DFT (PBEsol) predicts that wz-Zn0.67Mg0.33O alloyed with Se at an anion fraction of 2.08% (fully relaxed Zn32Mg16O47Se supercell, one special quasi-random structure) (remark: the same calculation in r2SCAN+rVV10 missed its lab check) has an electronic dielectric constant in the basal plane of 4.21 and a high-frequency dielectric constant parallel to the c axis of 4.31.

r2SCAN+rVV10 predicts that (Be, Si)-codoped w-AlN with Be on 25% and Si on 25% of cation sites (fully relaxed Al24Be12Si12N48 supercell, one special quasi-random structure) (remark: this method missed its lab check) has an electronic dielectric constant in the basal plane of 4.31 and a high-frequency dielectric constant parallel to the c axis of 4.48.

DFT (PBEsol) gives wurtzite AlN with Be on 16.7% of the cation sites and Sn on 16.7% of the cation sites (stress-free, one quasi-random Al32Be8Sn8N48 cell) (remark: the same calculation in r2SCAN+rVV10 missed its lab check) an electronic dielectric constant in the basal plane of 5.25 and a high-frequency dielectric constant parallel to the c axis of 5.53.

r2SCAN+rVV10 predicts that oxygen-doped wurtzite AlN (6.25% of the anion sites) with 2.08% compensating cation vacancies ((0001) thin film biaxially strained by +1%, Al47N45O3 simulation cell) (remark: this method missed its lab check) has an electronic dielectric constant in the basal plane of 4.11 and a high-frequency dielectric constant parallel to the c axis of 4.27.

hybrid DFT (HSE06) predicts that wurtzite Al0.67Sc0.33N with Be on 2.08% of the cation sites and O on 2.08% of the anion sites (fully relaxed Al31Sc16BeN47O supercell, one special quasi-random structure) (remark: the same calculation in r2SCAN+rVV10 missed its lab check) has an electronic dielectric constant in the basal plane of 4.70 and a high-frequency dielectric constant parallel to the c axis of 4.92.

DFT (LDA) gives In-doped wurtzite Al0.83Sc0.17N with In on 12.5% of cation sites (fully relaxed Al34Sc8In6N48 supercell, one special quasi-random structure) (remark: the same calculation in r2SCAN+rVV10 missed its lab check) an electronic dielectric constant in the basal plane of 5.22 and a high-frequency dielectric constant parallel to the c axis of 5.47.

hybrid DFT (HSE06) gives wurtzite-structure GaN alloyed with Sc at 33.3% cation-site occupancy, Sc atoms filling entire columns along c (fully relaxed Ga32Sc16N48 supercell) (remark: the same calculation in r2SCAN+rVV10 missed its lab check) an electronic dielectric constant in the basal plane of 5.38 and a high-frequency dielectric constant parallel to the c axis of 5.44.

r2SCAN+rVV10 gives (Sr, Si)-codoped w-AlN with Sr on 8.33% and Si on 8.33% of cation sites (fully relaxed Al40Sr4Si4N48 supercell, one special quasi-random structure) (remark: this method missed its lab check) an electronic dielectric constant in the basal plane of 4.46 and a high-frequency dielectric constant parallel to the c axis of 4.61.

DFT (PBEsol) gives wurtzite GaN with Dy on 4.17% of the cation sites (stress-free, one quasi-random Ga46Dy2N48 cell) (remark: the same calculation in r2SCAN+rVV10 missed its lab check) an electronic dielectric constant in the basal plane of 5.98 and a high-frequency dielectric constant parallel to the c axis of 6.15.

DFT (LDA) gives Sc-doped wurtzite GaN with Sc on 50% of cation sites ((0001) film, +1% biaxial strain, one Ga24Sc24N48 SQS) (remark: the same calculation in r2SCAN+rVV10 missed its lab check) an electronic dielectric constant in the basal plane of 6.45 and a high-frequency dielectric constant parallel to the c axis of 6.78.

r2SCAN+rVV10 predicts that wurtzite ZnO with Na on 4.17% of the cation sites and Sc on 4.17% of the cation sites (stress-free, one quasi-random Zn44Na2Sc2O48 cell) (remark: this method missed its lab check) has an electronic dielectric constant in the basal plane of 4.21 and a high-frequency dielectric constant parallel to the c axis of 4.27.

DFT (PBEsol) predicts that Ga-doped wurtzite Al0.75Sc0.25N with Ga on 16.7% of cation sites ((0001) film, 0% biaxial strain, one Al28Sc12Ga8N48 SQS) (remark: the same calculation in r2SCAN+rVV10 missed its lab check) has an electronic dielectric constant in the basal plane of 5.40 and a high-frequency dielectric constant parallel to the c axis of 5.66.

r2SCAN+rVV10 gives (Zn, Hf)-codoped w-AlN with Zn on 8.33% and Hf on 8.33% of cation sites ((0001) film, -2% biaxial strain, one Al40Zn4Hf4N48 SQS) (remark: this method missed its lab check) an electronic dielectric constant in the basal plane of 4.59 and a high-frequency dielectric constant parallel to the c axis of 4.90.

hybrid DFT (HSE06) predicts that Lu-doped wurtzite Al0.83Sc0.17N with Lu on 8.33% of cation sites (fully relaxed Al36Sc8Lu4N48 supercell, one special quasi-random structure) (remark: the same calculation in r2SCAN+rVV10 missed its lab check) has an electronic dielectric constant in the basal plane of 4.61 and a high-frequency dielectric constant parallel to the c axis of 4.82.

DFT (LDA) predicts that (Mg, Zr)-codoped w-Al0.75Sc0.25N with Mg on 4.17% and Zr on 4.17% of cation sites (fully relaxed Al32Sc12Zr2Mg2N48 supercell, one special quasi-random structure) (remark: the same calculation in r2SCAN+rVV10 missed its lab check) has an electronic dielectric constant in the basal plane of 5.34 and a high-frequency dielectric constant parallel to the c axis of 5.64.

DFT (PBEsol) predicts that (Zn, Zr)-codoped w-AlN with Zn on 8.33% and Zr on 8.33% of cation sites ((0001) film, -1% biaxial strain, one Al40Zn4Zr4N48 SQS) (remark: the same calculation in r2SCAN+rVV10 missed its lab check) has an electronic dielectric constant in the basal plane of 5.11 and a high-frequency dielectric constant parallel to the c axis of 5.46.

DFT (PBEsol) gives Sc-doped wurtzite GaN with Sc on 41.7% of cation sites ((0001) film, +2% biaxial strain, one Ga28Sc20N48 SQS) (remark: the same calculation in r2SCAN+rVV10 missed its lab check) an electronic dielectric constant in the basal plane of 6.43 and a high-frequency dielectric constant parallel to the c axis of 6.71.

r2SCAN+rVV10 predicts that wurtzite ZnO ((0001) film at -2% biaxial strain) (remark: this method missed its lab check) has an electronic dielectric constant in the basal plane of 4.36 and a high-frequency dielectric constant parallel to the c axis of 4.54.

DFT (r2SCAN) gives wurtzite AlN with In on 16.7% of the cation sites ((0001) film at -3% biaxial strain, one quasi-random Al40In8N48 cell) (remark: the same calculation in r2SCAN+rVV10 missed its lab check) an electronic dielectric constant in the basal plane of 4.49 and a high-frequency dielectric constant parallel to the c axis of 4.79.

DFT (LDA) gives wurtzite Al0.67Sc0.33N with As on 2.08% of the anion sites (stress-free, one quasi-random Al32Sc16N47As cell) (remark: the same calculation in r2SCAN+rVV10 missed its lab check) an electronic dielectric constant in the basal plane of 5.52 and a high-frequency dielectric constant parallel to the c axis of 5.89.

DFT (r2SCAN) gives B-doped wurtzite Al0.67Sc0.33N with B on 4.17% of cation sites (fully relaxed Al30Sc16B2N48 supercell, one special quasi-random structure) (remark: the same calculation in r2SCAN+rVV10 missed its lab check) an electronic dielectric constant in the basal plane of 5.03 and a high-frequency dielectric constant parallel to the c axis of 5.28.

DFT (PBEsol) predicts that B-doped wurtzite GaN with B on 4.17% of cation sites ((0001) film, +2% biaxial strain, one Ga46B2N48 SQS) (remark: the same calculation in r2SCAN+rVV10 missed its lab check) has an electronic dielectric constant in the basal plane of 6.05 and a high-frequency dielectric constant parallel to the c axis of 6.07.

DFT (PBEsol) predicts that wurtzite AlN ((0001) film at +2% biaxial strain) (remark: the same calculation in r2SCAN+rVV10 missed its lab check) has an electronic dielectric constant in the basal plane of 4.61 and a high-frequency dielectric constant parallel to the c axis of 4.80.

DFT (LDA) gives wurtzite ZnO with Li on 16.7% of the cation sites and Sc on 16.7% of the cation sites (stress-free, one quasi-random Zn32Li8Sc8O48 cell) (remark: the same calculation in r2SCAN+rVV10 missed its lab check) an electronic dielectric constant in the basal plane of 4.30 and a high-frequency dielectric constant parallel to the c axis of 4.39.

DFT (LDA) predicts that (Mg, Hf)-codoped w-GaN with Mg on 16.7% and Hf on 16.7% of cation sites (fully relaxed Ga32Mg8Hf8N48 supercell, one special quasi-random structure) (remark: the same calculation in r2SCAN+rVV10 missed its lab check) has an electronic dielectric constant in the basal plane of 5.97 and a high-frequency dielectric constant parallel to the c axis of 6.19.

DFT (LDA) gives wurtzite AlN with B on 12.5% of the cation sites and Y on 12.5% of the cation sites (stress-free, one quasi-random Al36B6Y6N48 cell) (remark: the same calculation in r2SCAN+rVV10 missed its lab check) an electronic dielectric constant in the basal plane of 5.12 and a high-frequency dielectric constant parallel to the c axis of 5.21.

DFT (LDA) gives (Ca, Hf)-codoped w-AlN with Ca on 16.7% and Hf on 16.7% of cation sites (fully relaxed Al32Ca8Hf8N48 supercell, one special quasi-random structure) (remark: the same calculation in r2SCAN+rVV10 missed its lab check) an electronic dielectric constant in the basal plane of 5.37 and a high-frequency dielectric constant parallel to the c axis of 5.58.

DFT (r2SCAN) predicts that Lu-doped wurtzite AlN with Lu on 8.33% of cation sites ((0001) film, -2% biaxial strain, one Al44Lu4N48 SQS) (remark: the same calculation in r2SCAN+rVV10 missed its lab check) has an electronic dielectric constant in the basal plane of 4.37 and a high-frequency dielectric constant parallel to the c axis of 4.59.

r2SCAN+rVV10 gives Ca-doped wurtzite ZnO with Ca on 4.17% of cation sites (fully relaxed Zn46Ca2O48 supercell, one special quasi-random structure) (remark: this method missed its lab check) an electronic dielectric constant in the basal plane of 4.29 and a high-frequency dielectric constant parallel to the c axis of 4.35.

DFT (PBEsol) predicts that (Mg, Ti)-codoped w-GaN with Mg on 16.7% and Ti on 16.7% of cation sites ((0001) film, -2% biaxial strain, one Ga32Mg8Ti8N48 SQS) (remark: the same calculation in r2SCAN+rVV10 missed its lab check) has an electronic dielectric constant in the basal plane of 6.26 and a high-frequency dielectric constant parallel to the c axis of 6.58.

DFT (LDA) predicts that Y-doped wurtzite AlN with Y on 8.33% of cation sites (fully relaxed Al44Y4N48 supercell, one special quasi-random structure) (remark: the same calculation in r2SCAN+rVV10 missed its lab check) has an electronic dielectric constant in the basal plane of 4.76 and a high-frequency dielectric constant parallel to the c axis of 4.95.

hybrid DFT (HSE06) gives (Li, Ta)-codoped w-AlN with Li on 8.33% and Ta on 8.33% of cation sites (fully relaxed Al40Li4Ta4N48 supercell, one special quasi-random structure) (remark: the same calculation in r2SCAN+rVV10 missed its lab check) an electronic dielectric constant in the basal plane of 4.53 and a high-frequency dielectric constant parallel to the c axis of 4.88.